Computed values

With r2SCAN+rVV10, we obtain for Se2SrTeTl4 (I4/mcm, tetragonal) a volume of 30.5 Å³/atom.
Calculations on Au2CdO4 (Fddd, orthorhombic) with r²SCAN yield a formation energy of -0.42 eV/atom.
Calculations on Al3BO6 (P2_1/m, monoclinic) with r²SCAN yield a net magnetic moment of 0.00 μB/atom.
Calculations on HfSi6Zr11 (Fmm2, orthorhombic) with r²SCAN yield a volume of 19.3 Å³/atom.
Calculations on Tl2ZrO3 (Cmcm) with r²SCAN yield a volume of 23.0 Å³/atom.
With r²SCAN, we obtain for C26CuHf27 (Fm-3m, cubic) (spin polarisation off) a volume of 12.7 Å³/atom.
With r²SCAN, we obtain for MnFeNi4Rh2 (P4/mmm) a volume of 12.0 Å³/atom.
With G₀W₀@r2SCAN, we obtain for CaO4Rb2Sn (Pbcm, orthorhombic) a calculated band gap by G0W0 of 5.05 eV.